First-principles data

- L12 TaCo3(111), film thickness 8.3 Å: PBEsol workfunction 4.98 eV
- AgCuCl2 (P3m1), (11-20) surface, 3.9 Å film: PBE ionization potential 5.15 eV
- InAl2Ga3N6 (P1): PBEsol average volume per atom 11.7 Å³/atom
- Pb4S2SeTe (P2/m): LDA calculated HOMO-LUMO gap 0.165 eV
- W2MoN3 (P-6m2): r²SCAN N(E) within ~0.2 eV of EF 0.533 states/eV per atom
- Al2SiO5(001) (Cmcm), film thickness 13.6 Å: PBEsol average distance from each atom to its closest neighbor 1.777 angstrom, slab thickness d between the centres of the outermost atoms 12.06 angstrom, minimum distance between any two atoms 1.633 angstrom
- NaBa6Sc (P-6m2), neutral Sc antisite on the Ba site (site 2 of 2), relative to the pure elements, supercell of 24 atoms: PBE E_f 1.07 eV
- Ga2TeSe (P3m1): PET-OMat-S+D3(BJ) (machine-learned potential) average volume per atom 27.1 Å³/atom